TiBaO3 (Cmc21, No. 36)
functional: r2SCAN+rVV10
density ρ: 5.89 g cm⁻³
formation energy ΔEcp relative to the most competing phases: 10 meV atom⁻¹
cohesion energy: 6.62 eV/atom
expt.: TiBaO3 (phase not stated): density = 6.02 g/cm³ (with 0.45 wt% Fe2O3)

MgLa2BaO5 (I4/mcm, No. 140)
functional: DFT (r2SCAN)
density ρ: 6.21 g cm⁻³
formation energy ΔEcp relative to the most competing phases: 28 meV atom⁻¹
cohesion energy: 6.17 eV/atom

Ru2Lu3Ge3 (Cmcm, No. 63)
functional: DFT (r2SCAN)
density ρ: 10.36 g cm⁻³
formation energy ΔEcp relative to the most competing phases: -4 meV atom⁻¹
cohesion energy: 5.48 eV/atom
DOS at EF: 0.33 per eV per atom

ZnSr2N2 (I4/mmm, No. 139)
functional: r2SCAN+rVV10
density ρ: 4.76 g cm⁻³
formation energy ΔEcp relative to the most competing phases: -146 meV atom⁻¹
cohesion energy: 3.80 eV/atom

Mg3Tb2Si3O12 (I41/acd, No. 142)
functional: DFT (r2SCAN)
density ρ: 5.19 g cm⁻³
formation energy ΔEcp relative to the most competing phases: 10 meV atom⁻¹

Sr2PbMoO6 (R3)
functional: DFT (r2SCAN)
density ρ: 6.22 g cm⁻³
cohesion energy: 5.36 eV/atom

CsSb4O6I (P6/mmm, No. 191)
functional: r2SCAN+rVV10
density ρ: 5.04 g cm⁻³
formation energy ΔEcp relative to the most competing phases: 36 meV atom⁻¹
cohesion energy: 4.01 eV/atom

Cs2SnBiAs (C2/m)
functional: DFT (r2SCAN)
density ρ: 4.90 g cm⁻³
formation energy ΔEcp relative to the most competing phases: 4 meV atom⁻¹
cohesion energy: 2.47 eV/atom

AlInCs2F6 (Fm-3m, No. 225)
functional: r2SCAN+rVV10
density ρ: 4.85 g cm⁻³
formation energy ΔEcp relative to the most competing phases: 35 meV atom⁻¹
cohesion energy: 4.53 eV/atom

Os2SrO6 (P-31m, No. 162)
functional: DFT (r2SCAN)
density ρ: 7.43 g cm⁻³
cohesion energy: 5.57 eV/atom

AgZn2InTe4 (I-4)
functional: r2SCAN+rVV10
density ρ: 5.86 g cm⁻³
formation energy ΔEcp relative to the most competing phases: 7 meV atom⁻¹
cohesion energy: 2.82 eV/atom

Sb2TeSe2 (P-3m1, No. 164)
functional: r2SCAN+rVV10
density ρ: 5.96 g cm⁻³
formation energy ΔEcp relative to the most competing phases: 52 meV atom⁻¹
cohesion energy: 2.89 eV/atom